Computed values

CrF3 (R-3c); HSE06; enthalpy of formation: -3.05 eV per atom [measured: formation enthalpy -277 kcal/mol (298 K)]